Simulation summary

At the r²SCAN+rVV10 level, a S_Mo⁰ center (site 1 of 2) in MoS₂Se₂Sn (#156) (36-atom host supercell, chemical potentials taken from the elemental phases) shows a formation energy E_f of 4.63 eV.
At the PBE level, an In_Cu⁰ center (site 2 of 2) in Cu₂InO₄Sc (#10) (32-atom host supercell, chemical potentials taken from the elemental phases) shows a formation energy E_f of 0.51 eV.
According to PET-OMAD-S (machine-learned potential), a V_Sn⁰ center (site 3 of 3) in ordered Sn₀.₂₅Si₀.₇₅ (#146) (Si-rich limit, 24-atom supercell) has a formation energy E_f of 2.90 eV.
At the PBE level, a V_Cd⁰ center (next to 4 Te) in Cd₃SeTe₂ (#119) (30-atom host supercell, chemical potentials taken from the elemental phases) (remark: doubtful: it includes the strain energy of another functional's geometry) shows a formation energy E_f of 2.02 eV.